Computed values

AlPRb (C2/m)
functional: DFT (r2SCAN)
density-of-states mass of the electrons: 0.92 mₑ
density-of-states mass of the holes: 1.21 mₑ
electrons' least distance to the next band, among the states near their edge: 0.94 eV
electron mass in the lightest direction: 0.33 mₑ
electron mass in the heaviest direction: 1.76 mₑ
distance from the electrons' edge to the other spin's: 0.00 eV